{"compound": "the reaction MoI3* → MoI2* + I* on Mo(321)", "method": "harmonic transition-state theory on optB88-vdW//rev-vdW-DF2", "remark": "the same calculation in rev-vdW-DF2 missed its lab check on barriers; a bond is so stretched that an adsorbate may be little more than its pieces", "log10 of the forward rate constant in s⁻¹ (200 °C)": 11.5, "log10 of the forward rate constant in s⁻¹ (300 °C)": 11.6, "log10 of the forward rate constant in s⁻¹ (400 °C)": 11.7}
{"compound": "the reaction Al(CH3)* → Al* + CH3* on Ru(10-15)", "method": "harmonic transition-state theory on rev-vdW-DF2", "remark": "this method missed its lab check on barriers", "log10 of the forward rate constant in s⁻¹ (200 °C)": 10.5, "log10 of the forward rate constant in s⁻¹ (300 °C)": 10.7, "log10 of the forward rate constant in s⁻¹ (400 °C)": 10.8, "log10 of the backward rate constant in s⁻¹ (300 °C, per site at unit coverages)": 8.4}